Within r²SCAN+rVV10, IrRb₂CsCl₆ (Pmmn) is found to have a Rb quadrupolar coupling constant CQ (absolute value) of 9.80 MHz and a highest zero-field quadrupole resonance frequency of the Rb nuclei of 5.06 MHz. Within DFT (r2SCAN), Zn₄Au₂La (P4₂/mnm) is found to have a Zn quadrupolar coupling constant CQ (absolute value) of 10.2 MHz and a highest zero-field quadrupole resonance frequency of the Zn nuclei of 3.04 MHz. Al₂CuRh₄Fe (P4/mmm) was studied in DFT (r2SCAN), where its Cu quadrupolar coupling constant CQ (absolute value) equals 0.975 MHz and its highest zero-field quadrupole resonance frequency of the Cu nuclei equals 0.487 MHz. Ni2Pt2Cu (Immm) was studied in DFT (r2SCAN), where its Cu quadrupolar coupling constant CQ (absolute value) equals 4.27 MHz and its highest zero-field quadrupole resonance frequency of the Cu nuclei equals 2.20 MHz. Within DFT (r2SCAN), MgGa3Al (Cmce) is found to have an Al quadrupolar coupling constant CQ (absolute value) of 7.25 MHz and a highest zero-field quadrupole resonance frequency of the Al nuclei of 2.17 MHz. Within r²SCAN+rVV10, InCaSb (Cmcm) is found to have an In quadrupolar coupling constant CQ (absolute value) of 268 MHz, a highest zero-field quadrupole resonance frequency of the In nuclei of 42.1 MHz, an EFG Vzz (Sb) of -16.1 ×10²¹ V/m², an asymmetry parameter of the electric field gradient at Sb of 0.13, a Sb quadrupolar coupling constant CQ (absolute value) of 212 MHz and a highest zero-field quadrupole resonance frequency of the Sb nuclei of 63.3 MHz. GdYScSbO7 (Imma) was studied in DFT (r2SCAN), where its Sb quadrupolar coupling constant CQ (absolute value) equals 154 MHz and its highest zero-field quadrupole resonance frequency of the Sb nuclei equals 45.1 MHz. Within DFT (r2SCAN), Ni₂La (P6/mmm) is found to have a Ni quadrupolar coupling constant CQ (absolute value) of 4.70 MHz and a highest zero-field quadrupole resonance frequency of the Ni nuclei of 2.35 MHz. Sc2Zn2Ga (Cmmm) was studied in DFT (r2SCAN), where its Zn quadrupolar coupling constant CQ (absolute value) equals 17.5 MHz, its highest zero-field quadrupole resonance frequency of the Zn nuclei equals 4.91 MHz, its EFG Vzz (Ga) equals 6.15 ×10²¹ V/m², its asymmetry parameter of the electric field gradient at Ga equals 0.98, its Ga quadrupolar coupling constant CQ (absolute value) equals 25.4 MHz and its highest zero-field quadrupole resonance frequency of the Ga nuclei equals 14.6 MHz. Within DFT (r2SCAN), Pb₃Pt₂PdEu₂La (Amm2) is found to have a Eu quadrupolar coupling constant CQ (absolute value) of 101 MHz, a highest zero-field quadrupole resonance frequency of the Eu nuclei of 30.4 MHz, an EFG Vzz (Pd) of 3.96 ×10²¹ V/m², an asymmetry parameter of the electric field gradient at Pd of 0.27, a Pd quadrupolar coupling constant CQ (absolute value) of 63.2 MHz and a highest zero-field quadrupole resonance frequency of the Pd nuclei of 18.7 MHz. Within DFT (r2SCAN), Sr2CaAg3Sn4 (P-4m2) is found to have a Ca quadrupolar coupling constant CQ (absolute value) of 1.46 MHz and a highest zero-field quadrupole resonance frequency of the Ca nuclei of 0.313 MHz. Within DFT (r2SCAN), Sn₃ZnSr (I4mm) is found to have a Zn quadrupolar coupling constant CQ (absolute value) of 4.56 MHz and a highest zero-field quadrupole resonance frequency of the Zn nuclei of 1.37 MHz. Au₂CuGeSe₄ (I-4) was studied in DFT (r2SCAN), where its Ge quadrupolar coupling constant CQ (absolute value) equals 1.27 MHz, its highest zero-field quadrupole resonance frequency of the Ge nuclei equals 0.212 MHz, its EFG Vzz (Se) equals 24.0 ×10²¹ V/m² and its asymmetry parameter of the electric field gradient at Se equals 0.29. Within r²SCAN+U, RuCrO₄ (Cmmm) is found to have a Ru quadrupolar coupling constant CQ (absolute value) of 55.0 MHz and a highest zero-field quadrupole resonance frequency of the Ru nuclei of 15.6 MHz. MoLaB₄ (Pbam) was studied in DFT (r2SCAN), where its Mo quadrupolar coupling constant CQ (absolute value) equals 0.408 MHz and its highest zero-field quadrupole resonance frequency of the Mo nuclei equals 0.118 MHz. BiInS2 (C2/c) was studied in r²SCAN+rVV10, where its In quadrupolar coupling constant CQ (absolute value) equals 139 MHz, its highest zero-field quadrupole resonance frequency of the In nuclei equals 22.9 MHz, its EFG Vzz (S) equals 3.37 ×10²¹ V/m², its asymmetry parameter of the electric field gradient at S equals 0.53, its S quadrupolar coupling constant CQ (absolute value) equals 5.66 MHz and its highest zero-field quadrupole resonance frequency of the S nuclei equals 2.96 MHz. La3Pt4In2Ge2 (P-3m1) was studied in DFT (r2SCAN), where its Ge quadrupolar coupling constant CQ (absolute value) equals 18.7 MHz and its highest zero-field quadrupole resonance frequency of the Ge nuclei equals 3.11 MHz. Within DFT (r2SCAN), Y2SeS (R-3m) is found to have a S quadrupolar coupling constant CQ (absolute value) of 0.500 MHz and a highest zero-field quadrupole resonance frequency of the S nuclei of 0.250 MHz. NbCaF₆ (P-1) was studied in DFT (r2SCAN), where its Nb quadrupolar coupling constant CQ (absolute value) equals 106 MHz and its highest zero-field quadrupole resonance frequency of the Nb nuclei equals 17.7 MHz. Within r²SCAN+rVV10, Rb6OI2Cl2 (C2/m) is found to have an I quadrupolar coupling constant CQ (absolute value) of 73.4 MHz, a highest zero-field quadrupole resonance frequency of the I nuclei of 21.7 MHz, an EFG Vzz (Cl) of 0.64 ×10²¹ V/m², an asymmetry parameter of the electric field gradient at Cl of 0.89, a Cl quadrupolar coupling constant CQ (absolute value) of 1.27 MHz and a highest zero-field quadrupole resonance frequency of the Cl nuclei of 0.716 MHz. PtMgBa₃O₆ (R-3c) was studied in DFT (r2SCAN), where its Mg quadrupolar coupling constant CQ (absolute value) equals 6.24 MHz, its highest zero-field quadrupole resonance frequency of the Mg nuclei equals 1.87 MHz, its EFG Vzz (O) equals 11.3 ×10²¹ V/m², its asymmetry parameter of the electric field gradient at O equals 0.13, its O quadrupolar coupling constant CQ (absolute value) equals 7.01 MHz and its highest zero-field quadrupole resonance frequency of the O nuclei equals 2.09 MHz. Within DFT (r2SCAN), HfZrGa2 (I41md) is found to have a Zr quadrupolar coupling constant CQ (absolute value) of 7.98 MHz and a highest zero-field quadrupole resonance frequency of the Zr nuclei of 2.34 MHz. ZrNiSn (P63mc) was studied in DFT (r2SCAN), where its Ni quadrupolar coupling constant CQ (absolute value) equals 3.15 MHz, its highest zero-field quadrupole resonance frequency of the Ni nuclei equals 1.57 MHz, its EFG Vzz (Sn) equals 7.78 ×10²¹ V/m² and its asymmetry parameter of the electric field gradient at Sn equals 0.00. AuNa₂CsO₂ (Pnnm) was studied in DFT (r2SCAN), where its Na quadrupolar coupling constant CQ (absolute value) equals 7.18 MHz, its highest zero-field quadrupole resonance frequency of the Na nuclei equals 3.63 MHz, its EFG Vzz (O) equals 11.0 ×10²¹ V/m², its asymmetry parameter of the electric field gradient at O equals 0.01, its O quadrupolar coupling constant CQ (absolute value) equals 6.80 MHz and its highest zero-field quadrupole resonance frequency of the O nuclei equals 2.04 MHz. LuBa₂S₃Br (P4/nmm) was studied in r²SCAN+rVV10, where its Br quadrupolar coupling constant CQ (absolute value) equals 9.55 MHz and its highest zero-field quadrupole resonance frequency of the Br nuclei equals 4.77 MHz. Within r²SCAN+U, MnBiO₄ (Cmcm) is found to have a Mn quadrupolar coupling constant CQ (absolute value) of 6.55 MHz and a highest zero-field quadrupole resonance frequency of the Mn nuclei of 1.88 MHz. MnNi4Sb (C2/m) was studied in DFT (r2SCAN), where its Sb quadrupolar coupling constant CQ (absolute value) equals 60.6 MHz and its highest zero-field quadrupole resonance frequency of the Sb nuclei equals 16.8 MHz. Within r²SCAN+U, KCrP2O7 (P21/c) is found to have a Cr quadrupolar coupling constant CQ (absolute value) of 1.66 MHz and a highest zero-field quadrupole resonance frequency of the Cr nuclei of 0.910 MHz. TiH₂Te₂ (C2/m) was studied in r²SCAN+rVV10, where its H quadrupolar coupling constant CQ (absolute value) equals 0.222 MHz, its highest zero-field quadrupole resonance frequency of the H nuclei equals 0.167 MHz, its EFG Vzz (Te) equals -15.1 ×10²¹ V/m² and its asymmetry parameter of the electric field gradient at Te equals 0.01. Within r²SCAN+rVV10, NaBaTaSe4 (P21/m) is found to have a Ba quadrupolar coupling constant CQ (absolute value) of 29.0 MHz, a highest zero-field quadrupole resonance frequency of the Ba nuclei of 14.8 MHz, an EFG Vzz (Ta) of -9.04 ×10²¹ V/m², an asymmetry parameter of the electric field gradient at Ta of 0.95, a Ta quadrupolar coupling constant CQ (absolute value) of 693 MHz and a highest zero-field quadrupole resonance frequency of the Ta nuclei of 134 MHz. Ga₂CuAsTe₂ (I-4m2) was studied in r²SCAN+rVV10, where its Ga quadrupolar coupling constant CQ (absolute value) equals 8.42 MHz, its highest zero-field quadrupole resonance frequency of the Ga nuclei equals 4.39 MHz, its EFG Vzz (As) equals -2.13 ×10²¹ V/m², its asymmetry parameter of the electric field gradient at As equals 0.00, its As quadrupolar coupling constant CQ (absolute value) equals 16.0 MHz and its highest zero-field quadrupole resonance frequency of the As nuclei equals 8.02 MHz. Within DFT (r2SCAN), InAgCoLa₂ (P4/mmm) is found to have an In quadrupolar coupling constant CQ (absolute value) of 680 MHz and a highest zero-field quadrupole resonance frequency of the In nuclei of 113 MHz.